We ran DD-PBE0 on HSE06 geometries on magnesium at the silicon position neighboring titanium at the silicon position (Mg<sub>Si</sub>–Ti<sub>Si</sub>) in 4H-silicon carbide (4H polytype, charge -1, spin 1/2, on the quasi-cubic site of Si and the quasi-cubic site of Si, about C1 symmetry, nucleus: Si with 4 C at 1.85 to 1.88 Å, 1.85 Å from the atom with the most spin) (remark: the isotropic part lacks core polarization) and found that its isotropic hyperfine constant a(²⁹Si) is 26.4 MHz and its axial spin-dipolar term b of the ²⁹Si A-tensor (A∥ = a<sub>iso</sub> + 2b) is 0.58 MHz.